First-principles data

We ran LDA on a Zr-on-Pu substitution in fluorite-type PuH2 (substituted fraction x = 1/8) (remark: not the ground state) and found that its substitutional energy is -0.89 eV.